DFT results

Q: What does vdW-DF-C09 give for a neutral Au interstitial in NaAuO2 (P21/m) (32-atom cell, from the pure elements) (remark: doubtful: it includes the strain energy of another functional's geometry)?
A: The formation energy is 2.5 eV.

Q: What does r2SCAN+D3(BJ) give for a neutral Zn-on-Mg antisite (12-fold site) in SrMg8Zn4 (C2/m) (26-atom cell, from the pure elements)?
A: The formation energy is -0.1 eV.

Task: estimate the GGA-PBEsol result for a neutral missing Se atom ($\mathrm{V_{Se}}$) in Al1 Cu1 Se1 Te1 (I2$_{1}$2$_{1}$2$_{1}$) (vs. pure elements, 32 atoms/cell).
Answer: formation energy 3.1 eV

Q: What does r2SCAN+rVV10 give for neutral antisite Si on the Fe sublattice ($\mathrm{Si_{Fe}}$) in Ca1 Fe2 P1 Si1 (I4mm) (vs. pure elements, 25 atoms/cell)?
A: The formation energy is 1.1 eV.

Task: estimate the AM05 result for a neutral missing K atom ($\mathrm{V_{K}}$) in Ba2 Bi1 K1 O1 (P4/mmm) (vs. pure elements, 40 atoms/cell) (remark: doubtful: it includes the strain energy of another functional's geometry).
Answer: formation energy 1.3 eV

Task: estimate the MACE-MPA-0 (machine-learned potential) result for a neutral missing Sn atom ($\mathrm{V_{Sn}}$) in Br1 Cl1 Sn1 (Pnma) (vs. pure elements, 24 atoms/cell) (remark: doubtful: it includes the strain energy of another functional's geometry).
Answer: formation energy 2.4 eV

Q: What does HSE give for a neutral Si vacancy in SrRhGe2Si (I4mm) (45-atom cell, from the pure elements) (remark: doubtful: it includes the strain energy of another functional's geometry)?
A: The formation energy is 1.3 eV.

Task: estimate the r2SCAN+SOC result for a neutral missing C atom ($\mathrm{V_{C}}$) in C1 Hf2 Sn1 (R$\bar{3}$m) (vs. pure elements, 28 atoms/cell) (remark: doubtful: it includes the strain energy of another functional's geometry).
Answer: formation energy 3.3 eV

Q: What does r²SCAN give for a neutral missing Sr atom ($\mathrm{V_{Sr}}$) in Ga2 O4 Sr1 (I$\bar{4}$2d) (vs. pure elements, 28 atoms/cell)?
A: The formation energy is 9.7 eV.

Task: estimate the GGA-PBEsol result for neutral antisite Co on the Ag sublattice ($\mathrm{Co_{Ag}}$) in Ag1 Al2 Co2 (R3m) (vs. pure elements, 35 atoms/cell).
Answer: formation energy 0.2 eV

Task: estimate the OFR2 result for a neutral missing Ru atom ($\mathrm{V_{Ru}}$) in Al1 La2 Ru2 (Immm) (vs. pure elements, 35 atoms/cell) (remark: doubtful: it includes the strain energy of another functional's geometry).
Answer: formation energy 0.8 eV

Task: estimate the PET-OMAD-S (machine-learned potential) result for a neutral Au-on-Sn antisite in AgAuSn (F-43m) (24-atom cell, from the pure elements).
Answer: formation energy 1.2 eV

Task: estimate the GGA-PBEsol result for a neutral missing Au atom ($\mathrm{V_{Au}}$) in Au1 Cu4 Hf1 (F$\bar{4}$3m) (vs. pure elements, 24 atoms/cell).
Answer: formation energy 2.9 eV

Q: What does rev-vdW-DF2 give for a neutral missing Se atom ($\mathrm{V_{Se}}$) (site 1 of 2) in Cd2 Hg3 S3 Se2 (Imm2) (vs. pure elements, 30 atoms/cell) (remark: doubtful: it includes the strain energy of another functional's geometry)?
A: The formation energy is 1.5 eV.

Task: estimate the GGA-PBEsol result for neutral antisite Pd on the Se sublattice ($\mathrm{Pd_{Se}}$) in Bi1 Pd1 Se1 (P2$_{1}$3) (vs. pure elements, 24 atoms/cell).
Answer: formation energy 1.4 eV

Task: estimate the BEEF-vdW result for a neutral missing Cd atom ($\mathrm{V_{Cd}}$) (site 1 of 2) in Cd4 S5 Sn1 (I4/mmm) (vs. pure elements, 50 atoms/cell) (remark: doubtful: it includes the strain energy of another functional's geometry).
Answer: formation energy 0.6 eV